{"formula": "NH₂/NH-terminated amorphous Si₃N₄ (4.3 NH₂/nm², 4.3 NH/nm²)", "case": "reaction NH2* + FC6H4NH2 → C6H5FN* + NH3, cell footprint 1.16 nm²", "xc": "r2SCAN+rVV10", "remark": "this method missed its lab check on barriers; its edge-sharing tetrahedra may be unusually reactive; one patch of a glass that a learned potential made; the slab has a lower form", "ΔE_TS (vs. separated reactants) [eV]": 0.93}
{"formula": "surface reaction SiHF₂* → SiHF* + F* on the Si-terminated PtSi(011) surface (axes b < a < c)", "xc": "harmonic transition-state theory on RPBE//rev-vdW-DF2", "lg(k_fwd/s⁻¹) at 200 °C": 3.2, "lg(k_fwd/s⁻¹) at 300 °C": 4.8, "lg(k_fwd/s⁻¹) at 400 °C": 5.9, "log10 of the backward rate constant in site⁻¹ s⁻¹ at 300 °C and unit coverages": 4.5}